Calculated properties

When rhombohedral BaMg2Bi2O8 [No. 148] is calculated with PBEsol (remark: doubtful), the m_h* (harmonic average over directions) is 1.119 m₀.

When cubic TaRuAs [No. 216] (ε_biax = -1.5% in the (111) plane) is calculated with PBEsol+SOC, the computed energy gap is 0.47 eV.